Calculated properties

| Compound | Space group | Case | Method | Result |
|---|---|---|---|---|
| TiAlN2 | R-3m | (11-20) slab, 8.7 Å thick film | r2SCAN | average nearest-neighbor distance ⟨dNN⟩ 1.992 Å; slab thickness between the outermost nuclei 7.204 Å; shortest interatomic distance d_min 1.950 Å |
| YNi2Ga | - | film, in (11-20) orientation,, thickness ≈ 12 Å, indices referred to the ordered cell, Al substituted for the outermost Ga | r2SCAN | calculated band-gap energy 0.00 eV |
| Y2CuGa | - | (110) film, about 7 Å thick, with Al for the outermost Ga | rev-vdW-DF2 | work function φ 3.95 eV |
| TiMo2Si2C5 | R3m | V_Mo[0] (site 2 of 2), 40-atom supercell, referenced to the pure elements | PBEsol | energy of formation 3.32 eV |
| TaAsO5 | P4/n | (100) surface, 6.6 Å film | HSE06 | ionization energy 9.26 eV |
| Zr6Ga2Al | P-62m | (10-10) slab, 19.5 Å thick film | PET-OMAD-S (machine-learned potential) | E_surf 1.73 J m⁻² |
| Fe2Co2Ge | - | film, in (0001) orientation,, thickness ≈ 12 Å, indices referred to the ordered cell, Mn substituted for the outermost Fe | r2SCAN | density of electronic states g(E) within roughly 0.2 eV on either side of the Fermi level 0.642 states/eV per atom; near-EF spin polarization -25.78 %; largest single-site spin moment (m_max) 3.955 μB |
| ScTi3Co6Ni2 | R3m | - | SevenNet-l3i5 (machine-learned potential) | E_f -0.37 eV/atom |